Calculated properties

NiAs-type SnCu, Pd replacing Sn, 1 of 16 replaced
functional: r2SCAN+D3(BJ)
ΔE_sub: 0.46 eV

TiPt4S3Se7 (space group P3m1), As substituting for S (site 1 of 3), 1 in 9
functional: HSEsol
mean density of states in a window of roughly ±0.4 eV centred on E_F: 0.095 states/eV per atom